DFT results

Task: estimate the r²SCAN result for the (110) surface of Sc2SbS [Pnma].
Answer: electron work function 3.00 eV

Task: estimate the r²SCAN result for the (110) surface of CuMnTiS4 [Imma].
Answer: electron work function 5.44 eV

Q: What does r²SCAN give for perovskite SrVO3(210)?
A: The electron work function is 3.34 eV.

Q: What does r²SCAN give for Hf3TaN2(100) [Cmcm, orthorhombic]?
A: The electron work function is 3.62 eV.

Q: What does r²SCAN give for the (111) surface of Sr2RhHfO6 [C2/m]?
A: The electron work function is 5.14 eV.

Q: What does r²SCAN give for Ti3SnO(310) [Pm-3m, cubic]?
A: The electron work function is 3.58 eV.

Q: What does r²SCAN give for Heusler Ni2NbGa(110) (spin-unpolarized)?
A: The electron work function is 4.38 eV.

Task: estimate the r²SCAN result for Ti2NbSn(331) [Fm-3m, cubic].
Answer: electron work function 4.07 eV

Task: estimate the r²SCAN result for the (0001) surface of Ac3N2 [R-3m].
Answer: electron work function 3.43 eV

Q: What does r²SCAN give for the (021) surface of LaGeH [Cmcm]?
A: The electron work function is 4.00 eV.

Task: estimate the r2SCAN+rVV10 result for the (10-10) surface of Mg6NiTe2 [P-62m].
Answer: electron work function 3.26 eV

Q: What does r2SCAN+rVV10 give for YPt7Al2(118) [I4/mmm, tetragonal]?
A: The electron work function is 4.92 eV.